{"compound": "cobalt metal", "space_group": "#194", "system": "cleavage along a (0001) plane doped with Nb at Co sites, Nb coverage 4.78 atoms nm⁻² or 1 per 4 primitive 1×1 cells, no net cell charge, cleavage through a 1.98 Å interlayer gap", "method": "r2SCAN+rVV10 on rescaled PBEsol geometries", "remark": "the same calculation in PBEsol missed its lab check", "segregation energy per Nb atom from the bulk to the relaxed fracture surface (negative for an embrittler) [eV]": -0.21, "relative change in relaxed work of separation with respect to the pure crystal [%]": -3.1}